At the revPBE level, the Ta2NbV2C5 (001) surface [Immm] (7.7-Å-thick slab) shows a density of states within about 0.2 eV of the Fermi energy of 0.494 states/eV per atom.

According to r2SCAN meta-GGA, GaB5Sb2As4 [Cm] has an average distance d_avg from As to the 4 nearest atoms of 2.159 Å and an average distance d_avg from Sb to the 4 nearest atoms of 2.318 Å.

According to DFT (PBE), a sheet of FeBr3 [R-3] (2 layers) has a VBM depth below vacuum of 6.41 eV.

At the r2SCAN meta-GGA level, a neutral Se vacancy (site 2 of 3) in NbWSe3Te [P3m1] (24-atom cell, from the pure elements) (remark: doubtful: it includes the strain energy of another functional's geometry) shows an E_form of 2.43 eV.